compound; case; method; remark; result
Cl substituting for Si at the coincidence interface of Si-terminated CoSi2(111) with β-Si3N4(0001); one solute atom per 0.49 nm², matched at 4:1 surface cells, rotated by 0°, Si3N4 strained by -1.2% and -1.2%; r2SCAN; "not checked against measurements; an idealized interface, with no sites tried inside the Si3N4; the fracture surfaces are metastable"; E_seg,FS (substitutional site in bulk CoSi2, solute on the CoSi2 fracture surface, negative if favourable) -3.41 eV
Cu substituting for Co at the coincidence interface of Si-terminated CoSi2(111) with N-terminated WC-type TaN(0001); one solute per 0.86 nm² of interface, lattice-matched at 7:12 surface cells with a 10.9° twist, mismatch strain of -2.2% and -2.2% taken up by TaN; r2SCAN; "not checked against measurements; an idealized interface, with no sites tried inside the TaN; a lower structure may exist; the clean interface may be only metastable; the conductor would break within itself first; the fracture surfaces are metastable"; E_seg,FS (substitutional site in bulk CoSi2, solute on the CoSi2 fracture surface, negative if favourable) -0.58 eV
As in place of Si at the coincidence phase boundary where Si-terminated CoSi2(111) meets Si-terminated 3C-SiC(111); one solute per 1.10 nm² of interface, lattice-matched at 9:13 surface cells with a 13.9° twist, mismatch strain of 1.5% and 1.5% taken up by SiC; r2SCAN; "not checked against measurements; an idealized interface, with no sites tried inside the SiC; includes a transfer of charge that parted faces wouldn't have"; surface segregation energy from a substitutional site in bulk CoSi2 to the SiC fracture surface (negative if favorable) -1.34 eV
P substituting for Co at the coincidence interface of Si-terminated CoSi2(111) with two sheets of graphene; solute coverage of one atom per 1.10 nm², surface unit cells matched 3:7, relative rotation 10.9°, 0.1% and 0.1% strain on graphene; r2SCAN+rVV10; "not checked against measurements; an idealized interface, with no sites tried inside the graphene"; E_seg,FS (substitutional site in bulk CoSi2, solute on the CoSi2 fracture surface, negative if favourable) -1.37 eV